Calculated properties

Q: What does r2SCAN+rVV10 give for RbNaTcBr6 (P-31c)?
A: The E_hull is 64 meV/atom, the cohesive energy per atom is 3.10 eV per atom and the calculated density is 3.65 g/cm^3.